Computed values

* cubic Zn3Li2Te4 in P-43m, No. 215: PBEsol density 5.116 g/cm³, mean distance to the nearest neighbour 2.662 Å, lattice constant a 6.161 Å, mean distance from Li to its 4 nearest neighbours 2.668 Å
* wurtzite ZnS (11-20) surface in P6_3mc, No. 186, t_film = 9.5 Å: HSE06@PBE theoretical smallest direct gap 3.852 eV; vs expt.: bulk ZnS (2H, P63mc): band gap 3.91 eV (2 K, gap at Gamma)